At the DFT (r2SCAN) level, Li on Ge's site in diamond-cubic Ge [Fd-3m] (charge -3, Li relaxed off the site, like an interstitial beside a vacancy) (remark: rough, as its electronic state depends on the k-points) shows a 11th shortest Li···Ge contact distance among Ge atoms adjacent to Li or to its initial position of 5.67 Å and a lithium–germanium separation for the 12th to 13th nearest Ge atoms in the combined coordination environment of Li and its original site of 5.74 Å.
According to DFT-PBEsol, TaN (tantalum nitride) [P-6m2, no. 187] (WC structure, strained along the (10-10) normal, in-plane lattice vectors fixed) (remark: not checked against measurements) has an ideal strength under uniaxial strain (first maximum of the true stress) of 65.2 GPa and an engineering strain at the peak of the tensile stress–strain curve of 18 %.